a-TiO2 slab with 4.1 surface OH per nm², MoO2Cl2 adsorbed on a full inhibitor layer of butanethiol (bound by BuSH + OH* → C4H9S* + H2O; 2.7 per nm²), supercell area of 1.46 nm²; transition-state theory on ωB97M-V//r2SCAN+rVV10 (remark: not checked against measurements; one patch of a glass that a learned potential made; with estimated vibrations); Arrhenius activation energy for molecular desorption (400 °C): 1.35 eV; log10 of the rate constant for non-dissociative desorption in s⁻¹ at 250 °C: 4.8; log10 of the rate constant for non-dissociative desorption in s⁻¹ at 400 °C: 7.8; log10 of the rate constant for non-dissociative desorption in s⁻¹ at 550 °C: 9.6
wurtzite AlN with 8.33% B on the cation sublattice, -3% biaxially strained (0001) film, disorder represented by a single Al44B4N48 SQS, concerted polarization flip through the flat-layered hexagonal structure; DFT-PBEsol; c-axis spontaneous polarization, half the polarization change on switching: 152.8 μC cm⁻²
lone Ti adatom at a square-microfaceted A step on Ru(0001); transition-state theory on RPBE with PBEsol's prefactor (remark: the same calculation in r2SCAN+rVV10 missed its lab check on barriers); step-down hop rate per path at 25 °C: 380 s⁻¹; step-down hop rate per path at 100 °C: 36000 s⁻¹; step-down hop rate per path at 250 °C: 6.7e+06 s⁻¹; step-down hop rate per path at 400 °C: 1.2e+08 s⁻¹
LuRu (Pm-3m), r2SCAN structure; LAK; ρλ at constant λ: 7.31 ×10⁻¹⁶ Ω m²
bare TiN(100) surface, reaction SiH3(nBu) → SiH2(nBu)* + H* (SiH3(nBu) = butylsilane), lateral cell area 1.16 nm², under 10 Pa of gas; transition-state theory on rev-vdW-DF2//r2SCAN+rVV10 (remark: this method missed its lab check on sticking probabilities; assumes that the H is carried off); log10 of the net rate per site in s⁻¹ at 150 °C, ignoring competing reactions: -1.6; log10 of the net rate per site in s⁻¹ at 250 °C, ignoring competing reactions: -1.5; log10 of the net rate per site in s⁻¹ at 350 °C, ignoring competing reactions: -1.4; log10 of the net rate per site in s⁻¹ at 450 °C, ignoring competing reactions: -1.3
the reaction NH2N* → NH2* + N* on Rh(111); harmonic transition-state theory on rev-vdW-DF2 (remark: this method missed its lab check on barriers); log10 of the forward rate coefficient in s⁻¹ at 200 °C: 4.7; log10 of the forward rate coefficient in s⁻¹ at 300 °C: 6.1; log10 of the forward rate coefficient in s⁻¹ at 400 °C: 7.1; base-10 logarithm of the per-site reverse rate constant in s⁻¹ at 300 °C and unit coverages: -2.8
gaseous iPr-fmd, name: the neutral radical of the N,N'-diisopropylformamidinato ligand; ωB97M-V//ωB97X-D3(BJ); change in cation energy upon geometry optimization from the neutral structure (cation rearranges): -3.35 eV; energy of the relaxed anion relative to the anion at the neutral geometry: -0.12 eV
Si(CH3)(OC(CF3)(CHC(CF3)(O)))* → SiOC(CF3)(CHC(CF3)(O))* + CH3* on Ir(111); RPBE//rev-vdW-DF2 (remark: not checked against measurements); ΔE of reaction with adsorbates at infinite separation: 0.71 eV
monoclinic Al8Mo3 (C2/m, no. 12), 0.2 at.% excess Mo, monoclinic angle β = 101°; RPBE + transition-state theory with r2SCAN vibrations (remark: the same calculation in r2SCAN missed its lab check on diffusion in compounds; a lower path may exist); activation energy for net-transport (non-tracer) diffusion of Al along the c axis at 300 °C: 2.51 eV; lg D of Al parallel to c at 100 °C, mass-transport diffusivity rather than tracer diffusivity, D in cm² s⁻¹: -36.9; lg D of Al parallel to c at 300 °C, mass-transport diffusivity rather than tracer diffusivity, D in cm² s⁻¹: -25.1; lg D of Al parallel to c at 400 °C, mass-transport diffusivity rather than tracer diffusivity, D in cm² s⁻¹: -21.8
bare W(110) against amorphous Si3N4 having 4.3 NH2 and 4.3 NH sites per nm², initial uptake of tricarbonyl(cycloheptatriene)molybdenum after the inhibitor (dimethylamino)trimethylsilane (100 Pa; a full layer wherever it stays), 10 Pa precursor partial pressure; transition-state theory on optB88-vdW//r2SCAN+rVV10 (no better than guessing on published processes) (remark: r2SCAN+rVV10 missed its lab check on sticking probabilities; first steps on ideal surfaces, not a film's selectivity; one patch of a glass that a learned potential made; the slab has a lower form; this approach missed its lab check on selectivity; uptake on W(110) is rough); log10 of the W(110)/Si3N4 uptake rate ratio at 150 °C: -4.4; log10 of the W(110)/Si3N4 uptake rate ratio at 250 °C: -4.1; log10 of the W(110)/Si3N4 uptake rate ratio at 350 °C: -3.9
α-Al2O3 (R-3c), C on O's site next to N on O's site, charge 0, spin 1/2, about C1 symmetry, nucleus: Al with 5 O at 1.87 to 2.00 Å and 1 C at 2.04 Å, 2.04 Å from the atom with the most spin; DFT-HSE06 (remark: the isotropic part lacks core polarization); smallest-magnitude principal value of the ²⁷Al hyperfine tensor: 34.6 MHz; principal ²⁷Al hyperfine coupling of second-largest magnitude: 35.5 MHz; largest-magnitude principal component of A(²⁷Al): 53.7 MHz
polar o-phase (Pca21) HfO2 (111) layer between two grounded Si-terminated CoSi2 (111) contacts, film thickness 6 cation planes, fluorite-structured CoSi2 strained in-plane to match the film, atomically sharp interfaces, single-domain state, P measured from cubic fluorite; LDA on r2SCAN+rVV10 geometries (remark: not checked against measurements; the electrode is strained by up to 5.3%); out-of-plane internal field E_int in the film (positive if parallel to the polarization): 1.8 MV/cm
reactant-side complex (gas-phase oxidative addition, Ru(CO)4 + NH3 → RuH(NH2)(CO)4), singlet spin state; ωB97X-D3(BJ); entropy relative to the separated reactants at 298 K and 1 bar: -151.3 J/(mol K); sum of Hirshfeld charges on the atoms of the first reactant: -0.26 e
β-Si3N4(0001) with 6.0 NH2 and 6.0 NH per nm², etch step (*N)2(*NH)SiF + H2O(g) → (*N)2SiF(OH)···*NH2 (H2O adding across the Si-N back bond (to *NH); biaxially strained by +2%), 1.56 nm² cell; r2SCAN+rVV10 (remark: not checked against measurements); adsorption energy E_ads before reaction (negative = exothermic): -0.45 eV; energy change on forming the product from the separated reactants: 0.48 eV
low-density amorphous InGaZnO4 (5.53 g/cm³), O atom (neighbours Ga at 1.85 Å (which has 4 O), Ga at 1.87 Å (4 O), Zn at 1.96 Å (4 O)), pristine, quenched model 4, 1 eV broadening, energies calibrated against the measured ZnO peak; r2SCAN with half a core hole (remark: such values missed their lab check; a learned potential made the glass); O K-edge XANES onset energy at σ = 0.25 Mb: 532.62 eV; O K-edge XAS centroid (528–548 eV): 539.28 eV; O K-edge XAS peak position (1st of 3 peaks): 536.1 eV; O K-edge NEXAFS peak energy (2nd peak out of 3): 538.1 eV; hν at O K-edge XAS peak 3 of 3: 540.6 eV
gaseous Ru(CO)(PMe3)⁺, doublet, cation of: carbonyl(trimethylphosphine)ruthenium; ωB97X-D3(BJ); zero-point vibrational energy (ZPVE): 3.380 eV
interstitial H in a non-crystalline In-Ga-Zn mixed oxide (In:Ga:Zn = 1:3:2 by moles of metal); DFT-r2SCAN (remark: a learned potential made the glass; not checked against measurements; some of its traps are shallow in r2SCAN, and may ionise in a larger cell); standard deviation among sites of the energy of the hydroxyl form with two neighbouring trapped electrons minus that of the hydride form in the -1 charge state: 0.35 eV
B2 RuGa (Pm-3m, no. 221); r2SCAN+SOC (remark: not checked against measurements); electron-phonon interaction constant lambda: 0.496; transport lambda from the Eliashberg transport spectral function, 2∫α²_trF(ω)/ω dω: 0.565; ω_log: 14.8 meV
homogeneous gas reaction in which TiF4 and SiCl4 swap ligands to yield TiClF3 and SiCl3F; r2SCAN-D4//ωB97X-D3(BJ) (remark: not checked against measurements); enthalpy barrier at 298 K with respect to the free reactants on the singlet potential energy surface: 71.0 kJ mol⁻¹
amorphous 2:1:2 indium-gallium-zinc oxide, O atom (bonded to 1 In, 1 Ga and 1 Zn; 1.82 Å from the defect) at interstitial H (charge +1; as a hydroxyl; nearest metals In at 2.5 Å, Zn at 2.7 Å, In at 2.8 Å, Ga at 2.9 Å and In at 3.1 Å); HSE06 on r2SCAN geometries (remark: such values missed their lab check; a learned potential made the glass); C_Q(¹⁷O): 3.76 MHz
amorphous In-Ga oxide (In:Ga = 1:1), O atom (bonded to 3 In at 2.04 to 2.18 Å), defect-free, quenched sample 2; HSE06 on r2SCAN geometries (remark: such values missed their lab check; a learned potential made the glass; the sign means little, as η is near 1); C_Q(¹⁷O): 5.66 MHz
baddeleyite-type hafnium dioxide, missing Hf atom (v_Hf), charge +1, spin 1/2, about C1 symmetry, nucleus: Hf with 7 O at 2.02 to 2.24 Å, 4.22 Å from the atom with the most spin; DD-PBE0 on HSE06 geometries (remark: a lower, rearranged state exists; the state is in doubt); Voronoi spin population of the atom: 0.009 electrons
wurtzite gallium(III) nitride (P63mc, no. 186), interstitial O (O_i), -2 charge state, 1 × 10²⁰ defects per cm³, excluding scattering by free carriers, isotropic average; HSE06 (partly with r2SCAN force constants) + T-matrix and Boltzmann transport (remark: the same calculation in r2SCAN missed its lab check on dopants that give free carriers; the defect's scattering is probably a little low); thermal conductivity (lattice part, 200 K): 145 W m-1 K-1; thermal conductivity (lattice part, 400 K): 81.1 W m-1 K-1; thermal conductivity (lattice part, 600 K): 59.3 W m-1 K-1
hexagonal hafnium lead carbide (Hf2PbC) (P63/mmc, no. 194); DFT-PBEsol (remark: not checked against measurements); ρ₀λ product along a (constant mean free path approximation): 10.2 ×10⁻¹⁶ Ω m²; ρλ along the c axis at constant λ: 34.6 ×10⁻¹⁶ Ω m²; ρλ averaged over directions at constant λ: 13.3 ×10⁻¹⁶ Ω m²
(Al, F)-codoped Pbcn HfO2 with 6.25% of the cations replaced by Al and 3.12% of the anions by F, stress-free, Hf30Al2O62F2 SQS supercell, one configuration; DFT-r2SCAN (remark: not checked against measurements); computed band-gap energy (counting any defect levels): 5.24 eV
Hf in place of one W atom 4.6 Å below the W(100) surface; r2SCAN+rVV10 on rescaled rev-vdW-DF2 geometries (remark: the same calculation in rev-vdW-DF2 missed its lab check on pure metals); substitution energy E_sub (Hf on the W site, elemental solid reference states): 0.20 eV
polar orthorhombic (Pca21) ZrO2, (001) film at 0% biaxial strain; r2SCAN+rVV10; density (ρ): 6.036 g/cm3; effective polar vibrational mode frequency: 307 cm-1
gaseous Ni(OMe), name: methoxonickel; binary-encounter-Bethe (BEB) theory on Hartree-Fock orbitals with an ωB97M-V threshold (remark: not checked against measurements; Hartree-Fock's electronic state may differ from DFT's); total electron-impact ionization cross section at 50 eV: 7.06 Å²; total electron-impact ionization cross section at 70 eV: 7.58 Å²; total electron-impact ionization cross section at 100 eV: 7.57 Å²; total electron-impact ionization cross section at 200 eV: 6.43 Å²; total electron-impact ionization cross section at 500 eV: 4.11 Å²; total electron-impact ionization cross section at 1000 eV: 2.61 Å²
gaseous Ti(CH2SiH2CH2SiH2N(CH3)2)(N(CH3)2)3; ωB97X-D3(BJ); dipole moment μ: 1.88 D
aqueous conversion of [Co(C6H4O2)(H2O)4] (octahedral, quartet, ligand bound by 2 phenolic O) to [Co(C6H5O2)(OH)(H2O)2] (trigonal bipyramidal, quartet, ligand bound by 1 phenolic O and 1 phenolic OH, protonated at coordinated phenolic O), balanced by liquid water; ligand, in any protonation state: catecholate; ωB97M-V/SMD//B3LYP-D4 with no outer waters (remark: not checked against measurements); ΔG° at 25 °C: 14.4 kJ mol⁻¹
Cu(111) (clean surface), butyl(dimethylamino)dimethylsilane adsorbed, supercell area of 1.48 nm²; rev-vdW-DF2//r2SCAN+rVV10 (remark: this method missed its lab check on desorption); ΔE_ads for the molecularly adsorbed state (negative = stable): -0.95 eV
Re on Hf's site in free-standing monolayer 1T-HfSe2; dielectric-dependent range-separated hybrid r2SCAN (remark: such values missed their lab check); acceptor ionization energy (0/−): 1.50 eV; (0/−) level's depth below the conduction band minimum: 0.55 eV; (0/-1) charge transition level relative to the vacuum level: -4.99 eV; (−/2−) level relative to the valence band maximum: 1.89 eV; (−/2−) level's depth below the conduction band minimum: 0.17 eV; (-1/-2) charge transition level relative to the vacuum level: -4.60 eV